Computed values

At the r²SCAN+U+rVV10 level, Mn$_6$BiPbCaNaO$_{16}$ (Pm, monoclinic) shows a theoretical density of 5.69 g cm⁻³ and a decomposition energy ΔE$_d$ (compound minus competing phases) of 18 meV atom⁻¹. According to r²SCAN+U, Ba$_3$Cr$_2$O$_8$ (barium chromate(V)) (C2, monoclinic) has a largest atom-resolved magnetic moment of 0.77 μB, a magnetisation μ$_{0M}$ of 0.11 T and a magnetic energy difference ΔE = E$_{other}$ − E$_{FM}$ (lowest-energy other order) of 1 meV per magnetic atom. At the the study of doping limits (r²SCAN, against HSE06's band edges) level, RbY2CuS4 (Cmcm) shows a VBM-referenced Fermi energy at the hole-doping limit of -0.40 eV and an E$_C$ − E$_F$ at the n-type doping limit of 0.21 eV. According to hybrid DFT (HSE06), Al$_3$La$_5$Ge$_3$O$_{18}$ (P$\bar{1}$, triclinic) has a heat of formation of -2.92 eV/atom. At the hybrid DFT (HSE06) level, ordered GeTe$_{0.5}$Se$_{0.5}$ (P2$_1$/m, monoclinic) shows a theoretical electronic band gap of 0.45 eV. At the DFT (r2SCAN) level, LaNaTe$_2$ (R$\bar{3}$m, rhombohedral) shows a r2SCAN high-frequency relative permittivity of 6.41. According to PET-MAD corrected by r²SCAN, by classical dynamics, Cu$_3$YS$_3$ (R$\bar{3}$, rhombohedral) (element: Cu, temperature: 600, vacancies: 4) has a log₁₀ D*(Cu) (value or upper bound, 600 K, 4% Cu vacancies, MD with a DFT-corrected MLIP) of -6.84 cm²/s and a log₁₀ of the MD-simulated 600 K Cu ionic conductivity σ (Cu vacancy fraction 4%, DFT-corrected machine-learning potential, may be an upper limit) of -1.79 S/cm. According to hybrid DFT (HSE06), RaSi5PN9 (Pmn21) has a theoretical electronic band gap of 4.71 eV. According to DFT (r2SCAN), ZrBaP$_2$ (P4/nmm, tetragonal) has a net magnetization of 0.00 Bohr magnetons per atom. According to DFT (r2SCAN), Ca$_3$Ba$_2$Si$_2$N$_6$ (P$\bar{1}$, triclinic) has a theoretical density of 4.24 g cm⁻³, a decomposition energy ΔE$_d$ (compound minus competing phases) of 43 meV atom⁻¹ and a cohesive energy of the solid of 4.95 eV/atom. According to DFT (r2SCAN), a (001) slab of VZnBiCaO$_6$ (P2$_1$, monoclinic) (remark: may be polar) has a γ$_{surf}$ of 1.06 J/m². According to hybrid DFT (HSE06), Cd$_2$MgCaS$_4$ (Pc, monoclinic) has a theoretical electronic band gap of 3.34 eV. According to r²SCAN+rVV10, Al$_4$Ir$_4$Ba (P4/nmm, tetragonal) has a cell volume per atom of 17.1 A^3/atom. At the DFT (r2SCAN) level, GaDy$_3$O$_6$ (Cmc2$_1$, orthorhombic) shows a shear modulus of 70 GPa and a Young's modulus of elasticity of 183 GPa. At the hybrid DFT (HSE06) level, Th$_2$Ba$_2$SbAs$_3$ (R$\bar{3}$m, rhombohedral) shows a theoretical electronic band gap of 0.44 eV. According to r²SCAN+rVV10, NaCs$_2$ (P$\bar{3}$m1, trigonal) has a heat of formation of 0.06 eV/atom. At the DFT (r2SCAN) level, VTaRbCsN$_4$ (I$\bar{4}$, tetragonal) shows a theoretical density of 5.49 g cm⁻³ and a cohesive energy of the solid of 5.17 eV/atom. According to DFT (r2SCAN), the (01-12) surface of CuAlF6 (R-3) (atoms: as cut) has an ionization potential (semilocal DFT) of 11.02 eV and a semilocal electron affinity χ = E$_{vac}$ − E$_C$ of 9.03 eV. According to DFT (r2SCAN), Sc$_4$MgN$_4$ (I4/m, tetragonal) has a cell volume per atom of 12.7 A^3/atom. At the DFT (r2SCAN) level, Ti$_2$Ba$_2$Si$_3$O$_{12}$ (P2$_1$3, cubic) shows a theoretical density of 4.31 g cm⁻³, a decomposition energy ΔE$_d$ (compound minus competing phases) of 32 meV atom⁻¹ and a cohesive energy of the solid of 6.47 eV/atom. At the DFT (r2SCAN) level, the (001) surface of Mg12TeS11 (P21/m) shows a γ$_{surf}$ of 0.28 J/m². According to the study of a defect (r²SCAN, against HSE06's band edges), interstitial H in CaPbMg14Te16 (P-4m2) has a ΔE$_f$ of the defect at midgap under optimal growth conditions for its formation of 1.15 eV. According to r²SCAN+D4, NbTiTe$_4$ (C2/m, monoclinic) (no spin) has a theoretical electronic band gap of 0.00 eV. According to r²SCAN+rVV10, a (0001) slab of AlGa$_2$Se$_2$S$_2$ (P6$_3$/mmc, hexagonal) has a semilocal electron affinity χ = E$_{vac}$ − E$_C$ of 5.63 eV and an ionization potential (semilocal DFT) of 7.46 eV.